Simulation summary

- monoclinic Ag₂HgGeS₂Te₂ [C2], -1.5% uniaxial strain parallel to [010]: HSE06 calculated Eg^dir 0.752 eV
- HfSn2GeO8 [P2/m]: HSE06 mean atomic volume 11.4 Å³/atom
- rhombohedral In₄AlP₄Sb [R3m]: r²SCAN effective mass of electrons 0.08 m_0
- tetragonal Au₂PdCuIn₂ [P-4m2]: PBEsol mean atomic volume 19.6 Å³/atom
- Ti2Ni [I4/mmm], +2.4% biaxial strain in the (001) plane: WC D(E) averaged from about 0.2 eV below to about 0.2 eV above EF 0.757 states/eV per atom, mean carrier speed at the Fermi energy 3.447 10⁵ m/s
- rhombohedral MgY₂HfO₆ [R3]: vdW-DF2 formation energy from the elements -3.78 eV/atom
- Sn3Si5Ge8 [R3m]: r2SCAN+rVV10 (remark: doubtful: it includes the strain energy of another functional's geometry) formation energy from the elements 0.08 eV/atom
- monoclinic Sr₂Ag₃In [Cm]: r2SCAN+D3(BJ) D(E) averaged from about 0.2 eV below to about 0.2 eV above EF 0.564 states/eV per atom
- monoclinic CdHg₃O₄ [Pm]: r2SCAN+D3(BJ) direction-averaged hole mass mh (harmonic mean) 1.079 m_0, arithmetic mean of the Voigt and Reuss shear moduli 15.20 GPa, Young's modulus (Voigt–Reuss–Hill average) 42.31 GPa, max. Γ phonon freq. (computed cell) 585.9 cm-1, Poisson's ratio νH in the Hill approximation 0.392
- MgSnTeO6 [P312]: SCAN+rVV10 formation energy from the elements -1.86 eV/atom
- tetragonal Ag₂MnSnS₄ [I-42m]: r²SCAN formation energy from the elements -0.37 eV/atom
- tetragonal MgLaIrGe₂ [I-4m2]: HSE06 formation energy from the elements -0.75 eV/atom
- ZrFeRhGa [F-43m]: BLYP D(E) averaged from about 0.2 eV below to about 0.2 eV above EF 0.200 states/eV per atom, mean carrier speed at the Fermi energy 2.608 10⁵ m/s, arithmetic mean of the Voigt and Reuss shear moduli 67.75 GPa, Young's modulus (Voigt–Reuss–Hill average) 177.7 GPa, second-order elastic constant C11 248.8 GPa, second-order elastic constant C12 111.5 GPa
- tetragonal Li₇O₂I₃ [I4/mmm]: r²SCAN formation energy from the elements -1.68 eV/atom
- MoCr7 [I4/mmm], -2% biaxial strain in the (001) plane: HSE06 D(E) averaged from about 0.2 eV below to about 0.2 eV above EF 0.384 states/eV per atom, elastic strain energy 19.91 meV/atom, average in-plane normal stress (+ tensile, − compressive) -13.73 GPa
- rhombohedral YGa₃N₄ [R3m]: DD-RSH-CAM calculated band gap 2.75 eV